formula & space group & theory & shear modulus [GPa] & Young's modulus [GPa] & Poisson ratio & density [g/cm³] & hydrostatic bulk modulus [GPa] & universal anisotropy index \\
\hline
CaZn$_{11}$Al & C2/m & r2SCAN meta-GGA & 54.3 & 133 & 0.23 & 6.47 & 81.7 & 0.19 \\
CaMg6Zn2 & P4/mmm & r2SCAN meta-GGA & 16.4 & 43.4 & 0.33 & 2.60 & 41.3 & 5.7 \\